crystal & case & functional & remark & TS energy vs. gas-phase reactant [eV] \\
\hline
reaction HCHO* → CH2* + O* on Ru(0001) precovered with 2.9 TMM per nm² & 1.02 nm² cell, tmm: trimethylenemethane & RPBE//rev-vdW-DF2 & any barrier to entering the layer is left out & 1.32 \\